DFT results

Formula & System & Functional & Remark & Result \\
\hline
reaction Rh(Me-amd)* + H* → Rh* + HMe-amd* on Si-terminated MnP-type RhSi(011) (axes b < a < c) & HMe-amd: N,N'-dimethylacetamidine, Me-amd: N,N'-dimethylacetamidinate & RPBE//rev-vdW-DF2 & this method puts whole depositions too far uphill & ΔE$_{r}$ (each adsorbed species calculated separately) 0.23 eV \\
H atom transfer from adsorbed SiH$_{2}$I$_{2}$ to the Si-terminated (112) surface of tetragonal WSi$_{2}$, leaving SiHI$_{2}$* & - & RPBE//rev-vdW-DF2 & not checked against measurements & ΔE$_{r}$ (each adsorbed species calculated separately) -1.27 eV \\
methylated amorphous SiO2 (a model of SiOCH), with 2.8 Si-CH3 and 1.4 OH per nm² & reaction O-H* + Hf(NMe2)4 → O-Hf(NMe2)3* + HNMe2 (Hf(NMe2)4 = tetrakis(dimethylamido)hafnium) at a full inhibitor layer of bis(dimethylamino)dimethylsilane (bound by SiMe2(NMe2)2 + H* → SiC4H12N* + C2H7N; 0.7 per nm²), 1.45 nm² cell & r2SCAN+rVV10 & not checked against measurements; one patch of a glass that a learned potential made; the slab may have a lower form & ΔE, separated reactants → adsorbed products -1.61 eV; E(separated products) − E(separated reactants) -0.81 eV \\
the reaction CH3CHCH2* → CH3CHCH* + H* on Ru(10-15) & - & optB88-vdW//rev-vdW-DF2 & not checked against measurements & ΔE$_{r}$ (each adsorbed species calculated separately) 0.17 eV \\
reaction SiH2OCH(CH2N(CH3)2)(CH3)* → SiHOCH(CH2N(CH3)2)(CH3)* + H* on Ni/Si-terminated NiSi(010) (axes b < a < c) & - & rev-vdW-DF2 & not checked against measurements & ΔE$_{r}$ (each adsorbed species calculated separately) -0.39 eV \\
dissociation of adsorbed HBr into adsorbed Br and H on Si-terminated hexagonal MoSi$_{2}$(10-11) & - & r2SCAN+rVV10//rev-vdW-DF2 & not checked against measurements; the surface itself rearranges & ΔE$_{r}$ (each adsorbed species calculated separately) -1.86 eV \\
reaction of adsorbed TaF$_{2}$ with adsorbed H to form adsorbed TaF and adsorbed HF on the Al-terminated (110) facet of Al$_{3}$Ta & - & optB88-vdW//rev-vdW-DF2 & this method puts whole depositions too far uphill & ΔE$_{r}$ (each adsorbed species calculated separately) 1.62 eV \\
reaction IrCp(CO)2* + H* → Ir(CO)2* + CpH* on Ir(111) & - & optB88-vdW//rev-vdW-DF2 & this method puts whole depositions too far uphill & ΔE$_{r}$ (each adsorbed species calculated separately) 0.06 eV \\
amorphous TiO$_{2}$ with 4.1 OH/nm² & reaction Mo(PhEt)2 → Mo(PhEt)* + PhEt (Mo(PhEt)2 = bis(ethylbenzene)molybdenum), lateral cell area: 1.46 nm² & r2SCAN+rVV10 & not checked against measurements; one patch of a glass that a learned potential made & E(separated products) − E(separated reactants) -0.40 eV \\
the reaction Ni(Cp)* → Ni(cyclo[CCHCHCHCH])* + H* on Si-terminated NiSi2(111) & - & RPBE//rev-vdW-DF2 & this method puts whole depositions too far uphill & ΔE$_{r}$ (each adsorbed species calculated separately) 0.10 eV \\
the reaction Mo(N(CH3)2)2(NH2)* → Mo(N(CH3)2)(NH2)* + N(CH3)2* on Mo/N-terminated β-Mo2N(001) & - & RPBE//rev-vdW-DF2 & this method puts whole depositions too far uphill & ΔE$_{r}$ (each adsorbed species calculated separately) 0.24 eV \\
reaction Al(N(CH3)2)(iPr-amd)* → Al(N(CH3)2)* + iPr-amd* on Al-terminated θ-CuAl2(001) & iPr-amd: N,N'-diisopropylacetamidinate & RPBE//rev-vdW-DF2 & this method puts whole depositions too far uphill & ΔE$_{r}$ (each adsorbed species calculated separately) 0.24 eV \\
otherwise bare In$_{0.25}$Ga$_{0.75}$N(10-10) & reaction H* + H* → H2(g) (recombinative desorption) at two bonded surface atoms (Ga-H and N-H), 1.39 nm² slab cell & RPBE//r2SCAN+rVV10 & not checked against measurements; one random arrangement of the alloy & overall reaction energy, products separated 1.53 eV; energy change of reaction up to the adsorbed products 1.58 eV; desorption energy of the gaseous product -0.05 eV \\
reaction Rh(MeCp)* → Rh(cyclo[C(CH2)CHCHCHCH])* + H* on Rh(211) & - & RPBE//rev-vdW-DF2 & this method puts whole depositions too far uphill & ΔE$_{r}$ (each adsorbed species calculated separately) -0.11 eV \\
methyl-terminated OSG (SiCOH) with Me/Si ≈ 0.33 (Si$_{30}$C$_{10}$O$_{55}$H$_{30}$ cell) & reaction Si-CH3 + HF → Si-F + CH4 of one molecule with one Si-CH3 bond, a single 1.83 Å bond, picked for its low product energy, between the attacked Si (bound to 3 O, 1 C) and the leaving C (bound to 3 H, 1 Si, angles to the bond 110°, 111°, 112°) & r2SCAN+rVV10 & this method missed its lab check on reaction energies; the glass is a bond-switching model & E$_{products}$ − E$_{reactants}$ (free molecule and empty glass as reactants, byproduct removed to the gas phase) -1.64 eV \\
reaction CHCCHCHCHC* → CCHCHCHC* + CH* on Ru/Si-terminated CsCl-type RuSi(110) & - & RPBE//rev-vdW-DF2 & not checked against measurements & ΔE$_{r}$ (each adsorbed species calculated separately) 0.78 eV \\
reaction Ti(CH2)* → Ti* + CH2* on Al-terminated γ-TiAl(110) & - & optB88-vdW//rev-vdW-DF2 & this method puts whole depositions too far uphill & ΔE$_{r}$ (each adsorbed species calculated separately) 0.34 eV \\
reaction 2 NH* → NH2* + N* on Hf/N-terminated HfN(100) & - & r2SCAN+rVV10//rev-vdW-DF2 & not checked against measurements; the program warned about an electronic state & ΔE$_{r}$ (each adsorbed species calculated separately) 0.36 eV \\
amorphous silicon oxycarbide with 9% C and no H (modelled as Si42C10O64) & reaction Si-O + H2O → Si-OH + H-O of one molecule with one Si-O bond, at one 1.68 Å bond picked for a low transition state and for a low product, with the attacked Si bonded to 3 O and 1 C, and the leaving O to 2 Si at an angle of 125° to the bond & PBE0-D3(BJ) on r2SCAN+rVV10 geometries & the same calculation in r2SCAN+rVV10 missed its lab check on reaction energies; the glass is a bond-switching model & ΔE$_{r}$ with respect to the isolated gas molecule and the empty glass host (exothermic if < 0) -1.66 eV \\
the reaction cyclo[CCHCH2CHCHCH]* → cyclo[CCHCHCHCHCH]* + H* on Co(0001) & - & r2SCAN+rVV10//rev-vdW-DF2 & not checked against measurements & ΔE$_{r}$ (each adsorbed species calculated separately) -0.63 eV \\
*SiICH₂CHCH₂ → *SiCH₂CHCH₂ + *I on CoSi₂(111) (Si-terminated) & - & r2SCAN+rVV10//rev-vdW-DF2 & not checked against measurements & ΔE$_{r}$ (each adsorbed species calculated separately) -0.33 eV \\
the reaction CH3CH2I* → CH3CHI* + H* on Cu(111) & - & optB88-vdW//rev-vdW-DF2 & not checked against measurements & ΔE$_{r}$ (each adsorbed species calculated separately) 0.74 eV \\
the reaction Mo(CH2CHCH2)(Cp)* → Mo(CH2CHCH2)* + (Cp)* on Mo(111) & - & optB88-vdW//rev-vdW-DF2 & this method puts whole depositions too far uphill & ΔE$_{r}$ (each adsorbed species calculated separately) -0.41 eV \\
a-SiOₓ (x = 1.5, Si$_{44}$O$_{66}$ model) & reaction Si-Si + HF → Si-F + H-Si of one molecule with one Si-Si bond, on average for 3 bonds taken as representative & r2SCAN+rVV10 & this method missed its lab check on reaction energies; the glass is a bond-switching model & ΔE$_{r}$ with respect to the isolated gas molecule and the empty glass host (exothermic if < 0) -0.77 eV \\
reaction C2* → 2 C* on Co/Si-terminated CoSi(100) precovered with 15.4 Si per nm² & simulation cell of 1.17 nm² in the surface plane & RPBE//rev-vdW-DF2 & not checked against measurements; the surface itself rearranges & ΔE$_{r}$ (each adsorbed species calculated separately) -0.63 eV \\
bare (110) face of tungsten & reaction Ta(NMe2)5 → Ta(NMe2)4* + NMe2* (Ta(NMe2)5 = pentakis(dimethylamido)tantalum), lateral cell area: 1.13 nm² & r2SCAN+rVV10 & not checked against measurements & energy change from isolated reactants to adsorbed products, surface annealed -4.32 eV \\
GaN(10-10) (clean surface) & etch step SF4(g) → F (on 1 Ga) + SF3 (on 1 Ga and 1 N) (SF4 breaking its S-F bond), periodic slab with a lateral area of 0.99 nm² & RPBE//r2SCAN+rVV10 & not checked against measurements & energy change on forming the product from the separated reactants -1.18 eV \\
amorphous Si$_{2}$N$_{2}$O surface with 1.7 NH$_{2}$/nm², 3.4 OH/nm² and 3.4 NH/nm² & etch step (*O)SiF3 + HF(g) → *OH + SiF4(g) (HF breaking the last Si-O back bond; once the site has reacted with 2 HF; the site also has a dative bond to *NH2), at the Si that starts bonded to F at 1.64, F at 1.64, F at 1.67, N at 1.75 and O at 1.77 Å, whose 1.77 Å bond breaks, 1.18 nm² cell & RPBE//r2SCAN+rVV10 & not checked against measurements; its edge-sharing tetrahedra may be unusually reactive; one patch of a glass that a learned potential made; one site of one small amorphous model; other bonds change too; the reference surface relaxed to a lower form; the surface is metastable, as it has a lower form & net energy change from isolated reactants to isolated products -1.26 eV; final-state energy relative to the separated reactants (products still adsorbed) -0.94 eV; desorption energy of the gas-phase product -0.33 eV \\
the reaction SiH2Cl* → SiHCl* + H* on Ni(111) & - & r2SCAN+rVV10//rev-vdW-DF2 & not checked against measurements & ΔE$_{r}$ (each adsorbed species calculated separately) -0.04 eV \\
hydroxylated monoclinic ZrO2(-111), with 4.5 bridging OH per nm² & reaction O-H* + HfCp(OMe)3 → O-Hf(OMe)3* + CpH (HfCp(OMe)3 = (cyclopentadienyl)trimethoxohafnium), 1.33 nm² cell & r2SCAN+rVV10 & not checked against measurements & ΔE, separated reactants → adsorbed products -3.23 eV; E(separated products) − E(separated reactants) -2.55 eV; desorption energy of the gaseous by-product 0.69 eV \\
CHNH* dissociation into CH* and NH* on the Al/Ni-terminated NiAl(110) surface & - & optB88-vdW//rev-vdW-DF2 & not checked against measurements & ΔE$_{r}$ (each adsorbed species calculated separately) -0.45 eV \\
SiFI₃* -> SiI₃* + F* on PtSi(011) with Si termination, in the b < a < c setting & - & rev-vdW-DF2 & not checked against measurements; a pose with a barely broken bond is lower & ΔE$_{r}$ (each adsorbed species calculated separately) -1.49 eV \\